Computed values

crystal & space group & system & method & result \\
\hline
sodium lanthanum hafnium oxide (NaLaHf₂O₆) & I4̄2m & ε_[001] = +1%, uniaxial & PBEsol & directional harmonic mean hole mass ⟨1/mh*⟩⁻¹ 1.148 m0; strain energy Es 1.181 meV/atom; uniaxial stress (tension positive) 3.010 GPa \\
kalsilite KAlSiO₄ & P31c & -1% biaxial strain parallel to (0001) & PBEsol & directional harmonic mean hole mass ⟨1/mh*⟩⁻¹ 1.871 m0; strain energy Es 1.261 meV/atom; average in-plane stress (σxx + σyy)/2 (tensile > 0) -1.216 GPa \\